First-principles data

vdW-DF-C09 run on tetragonal Ga3LaMg4 (P4/mmm) finished: E_f = -0.33 eV per atom
rMS-RPBEl run on CsScSe2 (Immm), at 8 GPa finished: mean atomic volume = 29.6 Å³ per atom
r²SCANh run on rhombohedral B2O6PbSr (R-3), +3% biaxial strain in the (0001) plane, other dimensions held finished: calculated E_gap = 3.11 eV
PBEsol run on μ-Co7Mo6, at 4.5 GPa finished: unit-cell edge length a = 4.664 Å, unit-cell edge length c = 25.01 Å, mass per unit volume = 10.45 g/cm3, average nearest-neighbour interatomic distance = 2.433 Å, shortest Co nearest-neighbour distance = 2.328 Å, maximum first-shell bond length around cobalt = 2.813 Å; vs expt.: Co7Mo6 (D8_5, R-3m) at ambient pressure: a = 4.761, c = 25.58 Å